Computed values

- BeZn3Te4 (space group #215), (001) plane strained biaxially by -1.5%: DFT-r2SCAN crystal density 5.584 g/cc, average nearest-neighbor distance ⟨d_NN⟩ 2.530 Å, distance from beryllium to the closest atom in its first coordination shell 2.473 Å, largest Be–ligand distance in the first coordination shell 2.473 Å, out-of-plane strain normal to (001) 1.498 %
- MoNb2N3 (space group #194): DFT-r2SCAN crystal density 8.576 g/cc, average nearest-neighbor distance ⟨d_NN⟩ 2.186 Å, lattice constant a 2.948 Å, length of lattice vector c 16.66 Å, avg. NN distance at the Mo site (6 neighbors) 2.169 Å
- TiO2 (space group #33): DFT-HSE06 crystal density 1.849 g/cc, average nearest-neighbor distance ⟨d_NN⟩ 1.799 Å, lattice constant a 5.877 Å, length of lattice vector b 8.311 Å, length of lattice vector c 5.876 Å, avg. NN distance at the Ti site (4 neighbors) 1.799 Å [measured: TiO2 (rutile, P42/mnm): density = 4.2 g/cm³]
- NbV3O10 (space group #6): r²SCAN+D3(BJ) crystal density 4.164 g/cc, average nearest-neighbor distance ⟨d_NN⟩ 1.735 Å, lattice constant a 6.407 Å, length of lattice vector b 3.615 Å, length of lattice vector c 6.988 Å, conventional unit-cell parameter β 91.13 deg
- Ba2NiCu (space group #160): DFT-r2SCAN crystal density 4.799 g/cc, average nearest-neighbor distance ⟨d_NN⟩ 2.870 Å, lattice constant a 4.341 Å, length of lattice vector c 25.25 Å, avg. NN distance at the Ni site (3 neighbors) 2.506 Å
- Ra2LaMoO6 (space group Fm-3m): DFT-PBEsol crystal density 8.091 g/cc, average nearest-neighbor distance ⟨d_NN⟩ 2.218 Å, lattice constant a 8.630 Å, avg. NN distance at the La site (6 neighbors) 2.356 Å
- NbW2Pd3 (space group #123): DFT-r2SCAN crystal density 14.01 g/cc, average nearest-neighbor distance ⟨d_NN⟩ 2.737 Å, lattice constant a 2.737 Å, length of lattice vector c 12.34 Å, avg. NN distance at the Pd site (12 neighbors) 2.795 Å
- YIrNiP2 (space group #119): DFT-PBEsol crystal density 9.102 g/cc, average nearest-neighbor distance ⟨d_NN⟩ 2.431 Å, lattice constant a 3.906 Å, length of lattice vector c 9.606 Å, avg. NN distance at the Y site (16 neighbors) 3.039 Å
- ordered InOI0.75Br0.25 (space group #8): r²SCAN+D3(BJ) crystal density 5.883 g/cc, average nearest-neighbor distance ⟨d_NN⟩ 2.437 Å, lattice constant a 19.00 Å, length of lattice vector b 3.991 Å, length of lattice vector c 7.339 Å, conventional unit-cell parameter β 93.77 deg
- ordered In0.4Ga0.6As0.2P0.8 (space group #44): DFT-r2SCAN crystal density 4.635 g/cc, average nearest-neighbor distance ⟨d_NN⟩ 2.424 Å, lattice constant a 3.996 Å, length of lattice vector b 4.007 Å, length of lattice vector c 28.54 Å, avg. NN distance at the P site (4 neighbors) 2.445 Å
- HCl (space group #186): DFT-PBEsol crystal density 1.453 g/cc, average nearest-neighbor distance ⟨d_NN⟩ 1.303 Å, lattice constant a 4.169 Å, length of lattice vector c 5.536 Å, avg. NN distance at the H site (4 neighbors) 2.439 Å [measured: HCl (cubic, Fm-3m): density = 1.48 g/cm³ (98.36 K)]
- RuCuAl6 (space group Fm-3m): DFT-r2SCAN crystal density 4.752 g/cc, average nearest-neighbor distance ⟨d_NN⟩ 2.722 Å, lattice constant a 7.699 Å, avg. NN distance at the Ru site (12 neighbors) 2.722 Å
- ordered Na1.75Li0.25O (space group #44): DFT-HSE06 crystal density 2.090 g/cc, average nearest-neighbor distance ⟨d_NN⟩ 2.162 Å, lattice constant a 7.114 Å, length of lattice vector b 7.374 Å, length of lattice vector c 7.023 Å, average distance d_avg from Li to the 3 nearest atoms 2.029 Å
- RbSeO4 (space group #2): DFT-PBEsol crystal density 3.343 g/cc, average nearest-neighbor distance ⟨d_NN⟩ 1.803 Å, lattice constant a 5.445 Å, length of lattice vector b 6.129 Å, length of lattice vector c 7.377 Å, avg. NN distance at the Rb site (6 neighbors) 2.893 Å
- ZrAgZn2 (space group #225): DFT-r2SCAN crystal density 8.256 g/cc, average nearest-neighbor distance ⟨d_NN⟩ 2.783 Å, lattice constant a 6.426 Å, avg. NN distance at the Zr site (8 neighbors) 2.783 Å
- ZrAuPdAl (space group #216): DFT-r2SCAN crystal density 10.12 g/cc, average nearest-neighbor distance ⟨d_NN⟩ 2.822 Å, lattice constant a 6.516 Å, avg. NN distance at the Au site (12 neighbors) 2.967 Å